DFT results

DFT (r2SCAN) predicts that MgCu5O8 (space group P21/c) has a B0 of 112 GPa. DFT (r2SCAN) predicts that tau-MnAl (space group P4/mmm) has a B0 of 97 GPa. DFT (r2SCAN) predicts that Al8Fe4La (space group P1) has a B0 of 106 GPa. DFT (r2SCAN) predicts that Nd2ZrVO6 (space group P21/c) has a B0 of 166 GPa. DFT (r2SCAN) predicts that alpha″-Fe8N has a B0 of 191 GPa. DFT (r2SCAN) predicts that Al9Ga6IrSc16 (space group Fm-3m) has a B0 of 84 GPa. DFT (r2SCAN) gives IrFe4 (space group I4/m) a B0 of 206 GPa. DFT (r2SCAN) predicts that Ti2N2S (space group P-3m1) has a B0 of 181 GPa. DFT (r2SCAN) predicts that Cr3Si-type PtV3 has a B0 of 213 GPa. DFT (r2SCAN) gives MgB2O4 (space group C2/c) a B0 of 139 GPa. r2SCAN+U predicts that Fe3O2F5 (space group P21/c) has a B0 of 98 GPa. DFT (r2SCAN) gives GaIr7Fe6 (space group R-3) a B0 of 256 GPa. DFT (r2SCAN) gives Hf7SiO16 (space group P1) a B0 of 172 GPa. DFT (r2SCAN) predicts that ReMnN2 (space group R3m) has a B0 of 231 GPa. r2SCAN+U predicts that FeCs3I3Br2F (space group Pc) has a B0 of 10 GPa. DFT (r2SCAN) predicts that Cu3Au-type SnPt3 has a B0 of 222 GPa. DFT (r2SCAN) predicts that Cr3Y2Ge (space group C2) has a B0 of 71 GPa. DFT (r2SCAN) predicts that Zn4Ge5As6Te (space group F-43m) has a B0 of 65 GPa. r2SCAN+rVV10 gives LiInTe2 (space group Pna21) a B0 of 27 GPa. r2SCAN+rVV10 predicts that B6S (space group Pbcm) has a B0 of 155 GPa. DFT (r2SCAN) predicts that Al6Co5FeAs2 (space group Cm) has a B0 of 109 GPa. r2SCAN+U gives NiLiOF (space group Pmc21) a B0 of 94 GPa. DFT (r2SCAN) gives Y2FeRu (space group I4/mmm) a B0 of 89 GPa. DFT (PBEsol) predicts that Al6Fe3MoSi2 (space group P4/nmm) has a B0 of 169 GPa.